{"formula": "rhombohedral La5LuO9", "sg": "R3", "xc": "MACE-MPA-0 (machine-learned potential)", "min. optical phonon freq. at Γ (imag. as negative) [1/cm]": 61.06}
{"formula": "trigonal Ge3Sn", "sg": "P-3m1", "case": "(0001)-plane biaxial strain: +0.8%", "xc": "DFT (LDA)", "min. optical phonon freq. at Γ (imag. as negative) [1/cm]": 40.42}
{"formula": "tetragonal AlNaSi", "sg": "P4/nmm", "case": "under uniaxial strain of +0.75% in the [001] direction", "xc": "PET-MAD-S 1.6 (machine-learned potential)", "min. optical phonon freq. at Γ (imag. as negative) [1/cm]": 128.5}
{"formula": "LiPSe2", "sg": "P4/mmm", "xc": "WC", "min. optical phonon freq. at Γ (imag. as negative) [1/cm]": -334.4}
{"formula": "MoS4W", "case": "freestanding sheet, biaxial in-plane strain ε = +2%", "xc": "DFT-PBE", "min. optical phonon freq. at Γ (imag. as negative) [1/cm]": 135.4}
{"formula": "Ta5NbN6", "sg": "Pmm2", "xc": "PET-OMAD-S (machine-learned potential)", "min. optical phonon freq. at Γ (imag. as negative) [1/cm]": 116.3}
{"formula": "Co2AgCu", "sg": "P-6m2", "xc": "EAM (force field)", "min. optical phonon freq. at Γ (imag. as negative) [1/cm]": 67.26}
{"formula": "orthorhombic C5Si4Ta", "sg": "Imm2", "xc": "PET-MAD-S 1.6 (machine-learned potential)", "min. optical phonon freq. at Γ (imag. as negative) [1/cm]": 139.1}
{"formula": "PtSe2", "case": "sheet, +1.5% biaxial strain in its plane", "xc": "DFT-r2SCAN", "min. optical phonon freq. at Γ (imag. as negative) [1/cm]": 174.0}
{"formula": "TaAsCl", "case": "sheet, +3.2% uniaxial strain along a shortest lattice vector", "xc": "PET-MAD-S 1.6 (machine-learned potential)", "min. optical phonon freq. at Γ (imag. as negative) [1/cm]": 125.8}
{"formula": "hexagonal TeZn", "sg": "P6_3mc", "xc": "PBE+D3", "min. optical phonon freq. at Γ (imag. as negative) [1/cm]": -45.71}
{"formula": "RuAl", "sg": "P-6m2", "case": "on the lattice of CoAl", "xc": "DFT-PBE", "min. optical phonon freq. at Γ (imag. as negative) [1/cm]": 260.9}
{"formula": "tetragonal InSe", "sg": "I4/mcm", "xc": "DFT-PBE", "min. optical phonon freq. at Γ (imag. as negative) [1/cm]": -35.62}
{"formula": "rhombohedral InN5Sc4", "sg": "R-3m", "xc": "DFT-PBEsol", "min. optical phonon freq. at Γ (imag. as negative) [1/cm]": 100.5}
{"formula": "Sb4GaVSe10", "sg": "Cm", "xc": "PET-MAD-S 1.6 (machine-learned potential)", "min. optical phonon freq. at Γ (imag. as negative) [1/cm]": 12.57}
{"formula": "tetragonal NaO2Sb", "sg": "P4mm", "case": "(110)-plane biaxial strain: -1%", "xc": "DFT-PBEsol", "min. optical phonon freq. at Γ (imag. as negative) [1/cm]": 189.2}
{"formula": "hexagonal C2N2Nb3Si", "sg": "P-6m2", "xc": "MACE-MPA-0 (machine-learned potential)", "min. optical phonon freq. at Γ (imag. as negative) [1/cm]": -302.4}
{"formula": "wurtzite GaAs", "sg": "P63mc", "case": "+3.6% uniaxial strain along [0001]", "xc": "MACE-MPA-0 (machine-learned potential)", "min. optical phonon freq. at Γ (imag. as negative) [1/cm]": 61.05}
{"formula": "CdHgSe2", "sg": "P3m1", "case": "-4.5% biaxial strain in the (11-20) plane", "xc": "PBE+D3", "min. optical phonon freq. at Γ (imag. as negative) [1/cm]": 18.67}
{"formula": "hexagonal MoSiZr", "sg": "P-62m", "xc": "MACE-MPA-0 (machine-learned potential)", "min. optical phonon freq. at Γ (imag. as negative) [1/cm]": 124.4}
{"formula": "hexagonal B2NP", "sg": "P-6m2", "xc": "DFT (LDA)", "min. optical phonon freq. at Γ (imag. as negative) [1/cm]": -230.0}
{"formula": "D022 Al3Ti", "xc": "DFT-r2SCAN", "min. optical phonon freq. at Γ (imag. as negative) [1/cm]": 205.8}
{"formula": "trigonal Bi4GeTe7", "sg": "P-3m1", "case": "ε = -2.25% along [1-100], all other strain components zero", "xc": "rVV10", "min. optical phonon freq. at Γ (imag. as negative) [1/cm]": 11.21}
{"formula": "Ga2InN3", "sg": "I4/mmm", "xc": "DFT-PBEsol", "min. optical phonon freq. at Γ (imag. as negative) [1/cm]": -123.4}